## Al substituting for Sc at the Σ5 (310)[001] symmetric tilt grain boundary in L12 Al3Sc, with 0.95 solute atoms per square nanometre
r²SCAN results
shortest Al-Al distance: 2.84 Å
shortest Al-Sc distance: 3.15 Å
expansion normal to the boundary, relative to the clean one: -0.05 Å

## hexagonal Laves phase zirconium dialuminide
rev-vdW-DF2 results
shortest Al-Al distance: 2.572 Å
shortest Al-Zr distance: 3.097 Å
shortest Zr-Zr distance: 3.242 Å

## Σ5 (310)[001] symmetric tilt grain boundary in CsCl-type IrAl
r²SCAN results
shortest Al-Al distance: 2.60 Å
shortest Al-Ir distance: 2.49 Å
shortest Ir-Ir distance: 2.58 Å

## r-Al2Ti
rev-vdW-DF2 results
shortest Al-Al distance: 2.716 Å
shortest Al-Ti distance: 2.732 Å
shortest Ti-Ti distance: 3.021 Å

## Σ3 (110) twist grain boundary in CsCl-type NiAl
r²SCAN results
shortest Al-Al distance: 2.62 Å
shortest Al-Ni distance: 2.40 Å
shortest Ni-Ni distance: 2.50 Å

## Σ7 (321)[-111] symmetric tilt grain boundary in CsCl-type RhAl
r²SCAN results
shortest Al-Al distance: 2.78 Å
shortest Al-Rh distance: 2.42 Å
shortest Rh-Rh distance: 2.84 Å

## Σ21 (541)[-111] symmetric tilt grain boundary in CsCl-type RuAl
r²SCAN results
shortest Al-Al distance: 2.53 Å
shortest Al-Ru distance: 2.38 Å
shortest Ru-Ru distance: 2.35 Å

## the Σ59 (7-13)[11-2] symmetric tilt grain boundary in fcc Al
r²SCAN results
shortest Al-Al distance: 2.52 Å

## Ru4Al13 (C2/m)
rev-vdW-DF2 results
shortest Al-Al distance: 2.603 Å
shortest Al-Ru distance: 2.460 Å
shortest Ru-Ru distance: 3.193 Å

## the (101)[010] symmetric tilt grain boundary in θ-CuAl2
r²SCAN results
remark: a lower structure of the clean boundary exists
shortest Al-Al distance: 2.66 Å
shortest Al-Cu distance: 2.40 Å
shortest Cu-Cu distance: 2.41 Å

## Al8Mo3 (C2/m)
rev-vdW-DF2 results
shortest Al-Al distance: 2.655 Å
shortest Al-Mo distance: 2.552 Å
shortest Mo-Mo distance: 3.355 Å